{"compound": "Au₃Ge₂Si₃P₆", "space_group": "I4̄3m, #217", "method": "r2SCAN", "volume [Å³ per atom]": 18.7}
{"compound": "DyPaNi₂B₈", "space_group": "I4/mmm, #139", "method": "r2SCAN", "volume [Å³ per atom]": 10.0}
{"compound": "BiSe2", "space_group": "C2/m", "method": "r2SCAN+rVV10", "volume [Å³ per atom]": 27.8}
{"compound": "SrPb2BiAuS5", "space_group": "Cm", "method": "rev-vdW-DF2", "volume [Å³ per atom]": 26.3}